Calculated properties

Within DFT-r2SCAN, MgSr3Sb2O9 in P-3m1, #164 is found to have a stiffness coefficient c11 of 275 GPa, a stiffness coefficient c12 of 79.8 GPa, a stiffness coefficient c13 of 77.7 GPa, a stiffness coefficient c33 of 284 GPa, a stiffness coefficient c44 of 91.5 GPa and a stiffness coefficient c14 of 4.6 GPa.